Simulation summary

With GGA-PBEsol, we obtain for AgBaLuS3 (Cmcm) ((001) biaxial strain, ε = -1%) a hole conductivity effective mass (directional harmonic mean) of 0.515 mₑ.